formula	case	theory	remark	transition level above valence band of 4H-SiC (+1/-1) [eV]
a Si vacancy near the interface of SiO2 on the polar faces of 4H-SiC (model 4)	6.4 Å into the 4H-SiC from interface 2, the C face, (000-1), of 4H-SiC against SiO2, at a site bonded to 4 C	r2SCAN meta-GGA	one site in one model; a metastable level in HSE06; the defect moves or rebonds away from this site; the same calculation in HSE06 missed its lab check	1.42